DFT results

According to PET-OMAD-S (machine-learned potential), the potassium gallium copper arsenide KGaCuAs2 (P-4m2, tetragonal) has a formation enthalpy of -0.21 eV/atom.
At the GGA-PBE level, intermetallic Sm2Fe5Ni12 (R-3m, rhombohedral) shows a formation enthalpy of -0.18 eV/atom.
According to r²SCAN, a sheet of Ta3VSe8 (remark: doubtful: it includes the strain energy of another functional's geometry) has a formation enthalpy of -0.85 eV/atom.
According to GGA-PBEsol, intermetallic Zr10AlGaSn6 (P-31m, trigonal) has a formation enthalpy of -0.71 eV/atom.
According to PBE+D3(BJ), the gold bismuth bromide AuBiBr4 (Cmmm, orthorhombic) has a formation enthalpy of -0.59 eV/atom.
According to vdW-DF, Sr2ZrSnO6 (Amm2) (remark: doubtful: it includes the strain energy of another functional's geometry) has a formation enthalpy of -2.88 eV/atom.
According to LDA, ordered Sn0.5Ge0.5F4 (C2/m, monoclinic) has a formation enthalpy of -2.53 eV/atom.
According to GGA-PBEsol, Ba2OsGaO6 (Fm-3m) (remark: not the ground state) has a formation enthalpy of -2.08 eV/atom.
At the r²SCAN level, the scandium bismuth aluminum oxide ScBiAl2O6 (R3, rhombohedral) (remark: doubtful: it includes the strain energy of another functional's geometry) shows a formation enthalpy of -2.91 eV/atom.
According to GGA-PBEsol, Pb2SnZrO6 (P4/mmm) has a formation enthalpy of -1.96 eV/atom.
According to PET-OMAD-S (machine-learned potential), Mo5Ti3CN7 (Cm, monoclinic) has a formation enthalpy of -0.95 eV/atom.
According to LDA, 1T-SnSSe has a formation enthalpy of -0.42 eV/atom.
At the GGA-PBEsol level, WGeSiO6 (P2) (remark: doubtful: it includes the strain energy of another functional's geometry) shows a formation enthalpy of -1.85 eV/atom.
At the PET-OMat-S (machine-learned potential) level, Ge2ScSbTe5 (Cm, monoclinic) shows a formation enthalpy of -0.38 eV/atom.
According to rVV10, the tantalum tungsten molybdenum selenide TaWMo2Se8 (P-6m2, hexagonal) (remark: doubtful: it includes the strain energy of another functional's geometry) has a formation enthalpy of -0.56 eV/atom.
According to MACE-MPA-0 (machine-learned potential), the bismuth ruthenium titanium oxide Bi2RuTiO6 (R-3, rhombohedral) has a formation enthalpy of -1.70 eV/atom.